Computed values

[rev-vdW-DF2] WTiMo2Te8 (space group Imm2, No. 44): DOS near EF (about ±0.4 eV) = 0.459 states/eV per atom
[MS1] Pt6Te5S (space group R32, No. 155): DOS near EF (about ±0.4 eV) = 0.533 states/eV per atom
[rev-vdW-DF2] ZrNb3Se8 (space group R-3m, No. 166), cell parameters taken from ZrTi3Se8: DOS near EF (about ±0.4 eV) = 0.552 states/eV per atom
[DFT-PBEsol] UCo6Ge6 (space group P6/mmm, No. 191), uniaxial ε_[11-20] = +2.4%, ε⊥ = 0 (remark: doubtful): DOS near EF (about ±0.4 eV) = 1.033 states/eV per atom
[DFT-PBEsol] La3CeCu2O8 (space group Amm2, No. 38), under an applied pressure of 6 GPa (remark: doubtful: the average over energy may be far from the value at the Fermi level itself, and can even change the other way): DOS near EF (about ±0.4 eV) = 0.747 states/eV per atom
[DFT-PBEsol] La3IrCuNiAl3 (space group P-62m, No. 189): DOS near EF (about ±0.4 eV) = 0.690 states/eV per atom
[AM05] BaCuCrAs2 (space group I-4m2), spins parallel: DOS near EF (about ±0.4 eV) = 0.490 states/eV per atom, DOS spin polarization near EF = 71.82 %, largest atomic spin magnetic moment = 2.612 μ_B
[DFT-PBEsol] YbFe2Ge2 (space group I4/mmm), spins alternating (001) planes (remark: doubtful): DOS near EF (about ±0.4 eV) = 2.694 states/eV per atom
[DFT-PBEsol] TaWMo2Si2Ge6 (space group Imm2, No. 44): DOS near EF (about ±0.4 eV) = 0.299 states/eV per atom
[DFT (LDA)] alpha-Ti3C2Si, under an applied pressure of 1.5 GPa: DOS near EF (about ±0.4 eV) = 0.312 states/eV per atom
[HISS] LaCoGe (space group P4/nmm), no spin: DOS near EF (about ±0.4 eV) = 0.508 states/eV per atom
[hybrid DFT (HSE06)] MnFePtCo (space group Imm2, No. 44), uniaxially strained by -1.2% along [100] (remark: doubtful: it relaxed to a cell whose proportions differ from the given one's by over 8%): DOS near EF (about ±0.4 eV) = 0.351 states/eV per atom, largest atomic spin magnetic moment = 4.262 μ_B, σ_uniaxial (tensile > 0) = -2.880 GPa